[DFT-PBE] omega-molybdenum: lowest optical phonon frequency at Γ (imaginary shown as negative) = -203.9 cm-1